Calculations on tetragonal Sc2AlN3 [I4/mmm] (under 1.5 GPa) with DFT (LDA) yield a calculated smallest direct gap of 0.291 eV.
With PBEsol+D3, we obtain for triclinic BeAg2GeTe3Se [P1] ((001) biaxial strain, ε = +1.5%) a calculated smallest direct gap of 0.386 eV.
Calculations on trigonal Hf2SnS3Se3 [P3m1] with DFT (LDA) (remark: doubtful: the gap is so narrow that the bands may be crossed or inverted) yield a calculated smallest direct gap of 0.991 eV.
Calculations on In2AlP2As [P3m1] (+0.5% biaxial strain in the (0001) plane) with LDA+SOC yield a calculated smallest direct gap of 0.720 eV.